DFT results

r²SCAN+rVV10 predicts that C3H8NO6PZn [P21/c] has a mean Bader charge (N) of -1.14 e, a mean Bader charge (H) of 0.30 e, a mean Bader charge (Zn) of 1.39 e, a mean Bader charge (C) of 0.68 e, a mean Bader charge (P) of 3.87 e and a mean Bader charge (O) of -1.42 e.
r²SCAN+rVV10 gives KCuSe3 [C2/c] a mean Bader charge (K) of 0.82 e, a mean Bader charge (Cu) of 0.44 e and a mean Bader charge (Se) of -0.42 e.
r2SCAN gives SrPd4Ag [F-43m] a mean Bader charge (Sr) of 1.38 e, a mean Bader charge (Pd) of -0.36 e and a mean Bader charge (Ag) of 0.06 e.
r2SCAN gives Na3Pt9B5 [Cmcm] a mean Bader charge (Na) of 0.83 e, a mean Bader charge (Pt) of -0.49 e and a mean Bader charge (B) of 0.38 e.
r²SCAN+rVV10 gives Rb2MgUTe4 [P2/m] a mean Bader charge (Rb) of 0.77 e, a mean Bader charge (Mg) of 1.65 e, a mean Bader charge (U) of 1.79 e and a mean Bader charge (Te) of -1.25 e.
r2SCAN gives LaMg2PtGa [I4mm] a mean Bader charge (La) of 1.55 e, a mean Bader charge (Mg) of 1.44 e, a mean Bader charge (Pt) of -2.66 e and a mean Bader charge (Ga) of -1.77 e.
r²SCAN+rVV10 predicts that C10H5FO3 [P-1] has a mean Bader charge (C) of 0.36 e, a mean Bader charge (H) of 0.13 e, a mean Bader charge (O) of -1.18 e and a mean Bader charge (F) of -0.69 e.
r2SCAN gives PdPt6B3 [P1] a mean Bader charge (Pd) of 0.15 e, a mean Bader charge (Pt) of -0.30 e and a mean Bader charge (B) of 0.55 e.
r2SCAN gives Ba6AgAu [R-3] a mean Bader charge (Ba) of 0.63 e, a mean Bader charge (Ag) of -1.77 e and a mean Bader charge (Au) of -1.98 e.
r2SCAN predicts that MgCoB [P4/nmm] has a mean Bader charge (Mg) of 1.57 e, a mean Bader charge (Co) of -0.35 e and a mean Bader charge (B) of -1.22 e.
r2SCAN predicts that FePt5Ag2 [I4/mmm] has a mean Bader charge (Fe) of 1.06 e, a mean Bader charge (Pt) of -0.30 e and a mean Bader charge (Ag) of 0.21 e.
r²SCAN+rVV10 gives C9H6BrNO [P21/c] a mean Bader charge (C) of 0.10 e, a mean Bader charge (H) of 0.10 e, a mean Bader charge (O) of -0.80 e, a mean Bader charge (N) of -0.60 e and a mean Bader charge (Br) of -0.07 e.
r2SCAN gives V12RhGe3 [Pmmm] a mean Bader charge (V) of 0.51 e, a mean Bader charge (Rh) of -1.98 e and a mean Bader charge (Ge) of -1.40 e.
r²SCAN+rVV10 predicts that PaOCl [R-3m] has a mean Bader charge (Pa) of 2.13 e, a mean Bader charge (O) of -1.39 e and a mean Bader charge (Cl) of -0.72 e.
r²SCAN+rVV10 gives Cd2SnAs4 [Pnma] a mean Bader charge (Cd) of 0.57 e, a mean Bader charge (Sn) of 0.75 e and a mean Bader charge (As) of -0.47 e.
r2SCAN predicts that Ca6Ir2Ag [Immm] has a mean Bader charge (Ca) of 1.18 e, a mean Bader charge (Ir) of -2.63 e and a mean Bader charge (Ag) of -1.81 e.
r2SCAN predicts that Sc3Cu2Ga2 [Immm] has a mean Bader charge (Sc) of 1.49 e, a mean Bader charge (Cu) of -0.86 e and a mean Bader charge (Ga) of -1.38 e.
r²SCAN+U gives FeReF6 [C2/m] a mean Bader charge (Fe) of 1.66 e, a mean Bader charge (Re) of 2.58 e and a mean Bader charge (F) of -0.71 e.
r2SCAN predicts that Ti2MnFe [P4/mmm] has a mean Bader charge (Ti) of 1.14 e, a mean Bader charge (Mn) of -1.00 e and a mean Bader charge (Fe) of -1.27 e.
r2SCAN predicts that YScZn4 [F-43m] has a mean Bader charge (Y) of 1.48 e, a mean Bader charge (Sc) of 1.40 e and a mean Bader charge (Zn) of -0.72 e.
r2SCAN gives Be2Cm2GeO7 [P-421m] a mean Bader charge (Be) of 1.76 e, a mean Bader charge (Cm) of 2.17 e, a mean Bader charge (Ge) of 2.48 e and a mean Bader charge (O) of -1.48 e.
r2SCAN gives K3TlSc2O6 [C2/m] a mean Bader charge (K) of 0.81 e, a mean Bader charge (Tl) of 1.48 e, a mean Bader charge (Sc) of 2.08 e and a mean Bader charge (O) of -1.35 e.
r²SCAN+rVV10 gives C14H8I2 [C2/c] a mean Bader charge (C) of -0.05 e, a mean Bader charge (H) of 0.05 e and a mean Bader charge (I) of 0.12 e.
r2SCAN gives Hf2TiAuN [P4/mmm] a mean Bader charge (Hf) of 1.63 e, a mean Bader charge (Ti) of 1.26 e, a mean Bader charge (Au) of -2.42 e and a mean Bader charge (N) of -2.09 e.
r²SCAN+rVV10 gives Ba2InGa2Sb4 [C2/m] a mean Bader charge (Ba) of 1.30 e, a mean Bader charge (In) of 0.38 e, a mean Bader charge (Ga) of 0.12 e and a mean Bader charge (Sb) of -0.80 e.
r2SCAN predicts that Hf5VN6 [C2/m] has a mean Bader charge (Hf) of 2.09 e, a mean Bader charge (V) of 1.42 e and a mean Bader charge (N) of -1.98 e.
r2SCAN gives YRhPt [Imma] a mean Bader charge (Y) of 1.71 e, a mean Bader charge (Rh) of -0.67 e and a mean Bader charge (Pt) of -1.04 e.
r²SCAN+rVV10 predicts that C16H12Br2N4O [Fdd2] has a mean Bader charge (C) of 0.14 e, a mean Bader charge (H) of 0.18 e, a mean Bader charge (O) of -1.27 e, a mean Bader charge (N) of -0.77 e and a mean Bader charge (Br) of -0.02 e.
r²SCAN+U predicts that BaSrCaFeO6 [F-43m] has a mean Bader charge (Ba) of 1.58 e, a mean Bader charge (Sr) of 1.65 e, a mean Bader charge (Ca) of 1.54 e, a mean Bader charge (Fe) of 2.03 e and a mean Bader charge (O) of -1.13 e.
r2SCAN predicts that TaNb12Sb3 [Pmmm] has a mean Bader charge (Ta) of -0.28 e, a mean Bader charge (Nb) of 0.31 e and a mean Bader charge (Sb) of -1.16 e.
r²SCAN+rVV10 gives Rb5PTe [P4/mmm] a mean Bader charge (Rb) of 0.70 e, a mean Bader charge (P) of -1.98 e and a mean Bader charge (Te) of -1.53 e.
r²SCAN+rVV10 predicts that C10H16Cu2I2NP [P-1] has a mean Bader charge (N) of -1.32 e, a mean Bader charge (H) of 0.04 e, a mean Bader charge (Cu) of 0.38 e, a mean Bader charge (C) of -0.09 e, a mean Bader charge (P) of 1.70 e and a mean Bader charge (I) of -0.48 e.